Simulation summary

[r2SCAN+U+rVV10] O1-NiO2 [P-3m1, no. 164]: shear elastic modulus = 54 GPa, modulus of elasticity = 134 GPa
[HSE06+D3] SrPb3S4 [Cmmm]: magnetization M = 0.00 Bohr magnetons per atom